a 5-layer stack of MoS2 in AbA BaB CbC BaB AbA stacking (sites lettered from the bottom, anions in capitals) was studied in optB86b-vdW (remark: not checked against measurements), where its separation of the closest atomic planes of layers 1 and 2 (numbered bottom to top) equals 3.059 angstrom, its separation of the closest atomic planes of layers 2 and 3 (numbered bottom to top) equals 3.038 angstrom, its separation of the closest atomic planes of layers 3 and 4 (numbered bottom to top) equals 3.038 angstrom and its separation of the closest atomic planes of layers 4 and 5 (numbered bottom to top) equals 3.059 angstrom. Within LDA, a 4-layer stack of BN in Ab Ba Ac Ca stacking (sites lettered from the bottom, anions in capitals) (remark: not checked against measurements) is found to have a separation of the closest atomic planes of layers 1 and 2 (numbered bottom to top) of 3.248 angstrom, a separation of the closest atomic planes of layers 2 and 3 (numbered bottom to top) of 3.229 angstrom and a separation of the closest atomic planes of layers 3 and 4 (numbered bottom to top) of 3.253 angstrom. Within r2SCAN+rVV10, a 5-layer stack of WSe2 in AbA BcB AbA BcB CaC stacking (sites lettered from the bottom, anions in capitals) is found to have a separation of the closest atomic planes of layers 1 and 2 (numbered bottom to top) of 3.277 angstrom, a separation of the closest atomic planes of layers 2 and 3 (numbered bottom to top) of 3.271 angstrom, a separation of the closest atomic planes of layers 3 and 4 (numbered bottom to top) of 3.271 angstrom and a separation of the closest atomic planes of layers 4 and 5 (numbered bottom to top) of 3.278 angstrom. a 5-layer stack of WS2 in AbA BcB AbA BcB AbA stacking (sites lettered from the bottom, anions in capitals) was studied in LDA (remark: not checked against measurements), where its separation of the closest atomic planes of layers 1 and 2 (numbered bottom to top) equals 2.936 angstrom, its separation of the closest atomic planes of layers 2 and 3 (numbered bottom to top) equals 2.944 angstrom, its separation of the closest atomic planes of layers 3 and 4 (numbered bottom to top) equals 2.944 angstrom and its separation of the closest atomic planes of layers 4 and 5 (numbered bottom to top) equals 2.936 angstrom. a 3-layer stack of H-MoTe2 in AbA BcB CaC stacking (sites lettered from the bottom, anions in capitals) was studied in optB86b-vdW (remark: not checked against measurements), where its separation of the closest atomic planes of layers 1 and 2 (numbered bottom to top) equals 3.447 angstrom and its separation of the closest atomic planes of layers 2 and 3 (numbered bottom to top) equals 3.447 angstrom.